{"compound": "SnGe₃Pb₆", "space_group": "I4̄m2, #119", "method": "PBEsol", "C33 [GPa]": 47.96, "C44 [GPa]": 19.64, "ν_VRH": 0.328, "vL (polycrystal) [km s⁻¹]": 2.733, "isotropic aggregate VS [km s⁻¹]": 1.383, "Debye temperature (elastic) [K]": 141.3}
{"compound": "Ra₂MgF₆", "space_group": "I4/mmm, #139", "method": "PBEsol", "C33 [GPa]": 85.30, "C44 [GPa]": 36.69, "ν_VRH": 0.274, "vL (polycrystal) [km s⁻¹]": 3.913, "isotropic aggregate VS [km s⁻¹]": 2.183, "Debye temperature (elastic) [K]": 290.1}